r2SCAN+rVV10 predicts that a B atom (in BH3; bonded to 3 H, and to 2 Si of the surface) of reacted BH3 (inserted into a surface Si-Si bond) on Si(100)-(2×1), with one Cl on each dimer atom (coverage 0.85 per nm²) (remark: other products may be lower) has a smallest bonded B–H distance of 1.20 Å, a maximum B–H bond length of 1.23 Å, a d_min(B_ads–Si_surf) of 2.00 Å, a max. B-Si bond length (adsorbate-substrate) of 2.07 Å and a Δz above the uppermost heavy atom of the adsorbate-free surface of -0.7 Å.